Calculated properties

Q: What does r2SCAN give for magnesium indium nitride (Mg₂InN) (R-3m, rhombohedral)?
A: The mean Bader charge (Mg) is 1.64 e, the mean Bader charge (In) is -0.77 e and the mean Bader charge (N) is -2.51 e.

Task: estimate the r2SCAN result for orthorhombic NiSi (Pnma, orthorhombic).
Answer: mean Bader charge (Ni) -0.52 e and mean Bader charge (Si) 0.52 e